Simulation summary

orthorhombic Ni5YSi3 (space group No. 62) was studied in r2SCAN, where its distance between the nearest nickel and silicon atoms equals 2.24 Å and its distance between the nearest yttrium and silicon atoms equals 2.91 Å.
Within r2SCAN, monoclinic GaInSr (space group No. 12) is found to have a Ga–Ga nearest-neighbor distance of 2.65 Å, a distance between the nearest indium and gallium atoms of 2.86 Å and a distance between the nearest strontium and gallium atoms of 3.30 Å.
tetragonal InCuZrHf (space group No. 99) was studied in r2SCAN, where its distance between the nearest hafnium and copper atoms equals 2.78 Å, its distance between the nearest zirconium and copper atoms equals 2.85 Å and its In–In nearest-neighbor distance equals 3.11 Å.
Within r2SCAN, monoclinic Cu5YBa2S6 (space group No. 12) is found to have a distance between the nearest copper and sulfur atoms of 2.18 Å, a distance between the nearest yttrium and sulfur atoms of 2.72 Å and a distance between the nearest barium and sulfur atoms of 3.18 Å.